Computed values

SiHOCH(CH3)2 adsorbed on Si/Ti-terminated C54-TiSi2(131) (axes a < b < c) / rev-vdW-DF2 / length of the Si–H bond in the adsorbed state 1.51 Å